DFT results

RPBE ΔSCF on r²SCAN+rVV10 geometries predicts that an F atom (in F5W; bonded to W, and to Co of the surface; F-W 2.01 Å, F-surface Co 2.09 Å; one of 2 alike) of the adsorbed product of the step WF6 → WF5* + F* on adsorbate-free Co(0001) (adsorbate coverage of 1.19 per nm²) (remark: not checked against measurements; the product may have lower forms) has a F 1s binding energy shift relative to F bonded to W in gas-phase WF6 (work function of the adsorbate-free surface added) of -4.51 eV.
r2SCAN predicts that La solute atom at the Σ9 (114) symmetric tilt grain boundary about the [1-10] axis in body-centred cubic Mo (Mo substitutional site, 1.5 Å off the boundary plane, 1 solute/0.84 nm²) (remark: this method missed its lab check) has a segregation energy relative to a substitutional site in bulk Mo (negative = favorable segregation) of -2.21 eV.
transition-state theory on HSE06-D3(BJ)//r²SCAN+rVV10 gives the etch step (*Ge)2(*GeH)Ge(SH) + HF(g) + HF(g) → (*Ge)(*GeH)GeF(SH) + *GeH + HF(g) (HF breaking the Ge-Ge back bond, with a second HF as the proton's relay) on one-SH-one-H-per-dimer Ge(100)-(2×1) with all SH on the same side of the row (initial geometry of the site Ge: Ge–S 2.26 Å, Ge–Ge 2.45, 2.46 and 2.50 Å, 1.28 nm² in-plane cell) (remark: r2SCAN+rVV10 missed its lab check on barriers) a base-10 logarithm of the forward rate constant in s⁻¹ at 25 °C, with the adsorbed state as the initial state of -13.4, a base-10 logarithm of the forward rate constant in s⁻¹ at 250 °C, with the adsorbed state as the initial state of -2.2 and a base-10 logarithm of the forward rate constant in s⁻¹ at 600 °C, with the adsorbed state as the initial state of 3.8.
HSE06 predicts that an O vacancy near the interface of SiO2 deposited on the polar faces of Al0.25Ga0.75N (N-face (000-1) Al0.25Ga0.75N/a-SiO2 interface 2, site 4.7 Å into the SiO2, bonded to 2 Si) (remark: one site in one model; a metastable level; its rebonding leaves an atom further out short of a bond; this method missed its lab check) has a (+1/0) charge transition level above the VBM of amorphous SiO2 of 1.52 eV and an Ec − E(+1/0), amorphous SiO2 of 5.95 eV.
RPBE predicts that a Si dangling bond (backed by two N and one O) near the interface of Si4O5N2 on Si(001) (1.9 Å into the amorphous Si4O5N2 from interface 1, total charge 0, reaction: Si-F + H2O → Si-OH + HF) (remark: one path at one site in one model; not checked against measurements) has a forward barrier height of 2.09 eV, an Ea,rev of 1.83 eV and a reaction energy ΔEr (EFS − EIS) of 0.26 eV.
r²SCAN+rVV10//rev-vdW-DF2 predicts that the reaction of adsorbed cyclo[C(O)CCHCHCHCH] with adsorbed O to adsorbed cyclo[C(O)CCCHCHCH] and OH on Ir(100) (remark: not checked against measurements) has an energy of reaction with all species adsorbed separately of -0.09 eV.
BEEF-vdW on rescaled rev-vdW-DF2 geometries predicts that substitutional Rh at the Si site 1.4 Å below the Si-terminated (011) surface of MnP-type RhSi (axis convention b < a < c) (remark: the same calculation in rev-vdW-DF2 missed its lab check on pure metals) has a substitution energy of Rh for Si relative to bulk Rh and bulk Si of 2.75 eV and an energy of segregation from the corresponding site 4.2 Å deep to this site (negative if favorable) of -0.40 eV.
DD-PBE0 on HSE06 geometries gives the (Mn_Ga + Li_i) complex in wurtzite gallium(III) nitride (charge 0, spin 5/2, about Cs symmetry, nucleus: Ga with 4 N at 1.93 to 1.96 Å, 3.14 Å from the atom with the most spin, mean of 2 alike) (remark: the isotropic part lacks core polarization) an A_iso(⁶⁹Ga) of 7.10 MHz and a dipolar hyperfine coupling T(⁶⁹Ga) (A∥ = A_iso + 2T) of 0.59 MHz.